Q: What does r²SCAN give for monoclinic Mg2RhSi2 in No. 12?
A: The wavelength at the reflectance minimum is 550 nm and the dip reflectance is 44 %.

Q: What does r²SCAN shifted to the HSE06 gap give for monoclinic MnSbS2Cl in No. 12?
A: The theoretical excess of the optical onset over the energy gap is 0.47 eV, the direct-transition absorption onset at α = 10 × 10⁴ cm⁻¹ is 3.02 eV, the direct contribution to the absorption coefficient at 589 nm is 0.00 per μm and the theoretical maximum power conversion efficiency of a 0.5 μm thick solar cell from direct absorption is 7.2 %.

Task: estimate the r²SCAN result for Zn3GaRhO6 in R3m.
Answer: electronic band gap at the r2SCAN level without SOC 0.85 eV

Q: What does r²SCAN give for orthorhombic FeRh5Ir6 in No. 71?
A: The average volume of iron atoms by Bader partitioning is 9.3 Å3, the average volume of rhodium atoms by Bader partitioning is 13.1 Å3 and the average volume of iridium atoms by Bader partitioning is 15.2 Å3.

Q: What does r²SCAN+U give for tetragonal Sr2Cr2O5N in No. 123?
A: The bare plasma frequency ω_pl is 1.84 eV, the rms Fermi velocity ⟨v_F²⟩^(1/2) is 2.30 ×10⁵ m/s, the ρ_0λ product is 34.6 ×10⁻¹⁶ Ω m², the ħω_p,min is 0.60 eV, the maximum Drude plasma frequency is 2.22 eV and the ρλ along the most favorable axis is 24.3 ×10⁻¹⁶ Ω m².

Task: estimate the r²SCAN result for D03 Fe3Ga.
Answer: saturation magnetization 1.84 T and spin polarization of the density of states at the Fermi level -72 %

Q: What does r²SCAN give for cubic Sc6Sn2B in No. 225?
A: The saturation magnetization is 0.14 T and the spin polarization of the density of states at the Fermi level is 39 %.

Task: estimate the r²SCAN+rVV10 result for rhombohedral Ba3LaBiS6 in No. 167.
Answer: DOS effective mass m_d* of the conduction band 1.3 m0, effective density of states in the conduction band at 300 K 3.6e+19 cm^-3, energy separation to the next conduction band 0.10 eV, valence-band hole effective mass 1.4 m0, m_dh* 2.2 m0 and valence-band effective DOS at 300 K 8.1e+19 cm^-3

Q: What does r²SCAN+U shifted to the HSE06 gap give for KNiAsO4·H2O in Pmn21?
A: The direct-transition absorption onset at α = 1 × 10⁴ cm⁻¹ is 5.49 eV, the theoretical excess of the optical onset over the energy gap is 0.36 eV, the direct-transition absorption onset at α = 10 × 10⁴ cm⁻¹ is 6.22 eV, the direct contribution to the absorption coefficient at 589 nm is 0.00 per μm and the theoretical maximum power conversion efficiency of a 0.5 μm thick solar cell from direct absorption is 0.0 %.

Task: estimate the r²SCAN+rVV10 result for C6H6N2O2 in P21/c.
Answer: DOS effective mass m_d* of the conduction band 2.5 m0, effective density of states in the conduction band at 300 K 9.8e+19 cm^-3, energy separation to the next conduction band 0.06 eV, valence-band hole effective mass 4.7 m0, m_dh* 13 m0 and valence-band effective DOS at 300 K 1.2e+21 cm^-3

Task: estimate the r²SCAN+rVV10 result for NbTeBr3 in P2/c.
Answer: electron effective mass 1.70 m0

Task: estimate the r²SCAN shifted to the HSE06 gap result for tetragonal LiCu2VSe4 in No. 111.
Answer: zero-frequency electronic refractive index 2.55, optical permittivity ε_opt 6.48, refractive index at 589 nm 2.97, birefringence in the long-wavelength limit 0.290, refractive-index anisotropy at 589 nm 0.468 and direct-transition absorption onset at α = 1 × 10⁴ cm⁻¹ 2.40 eV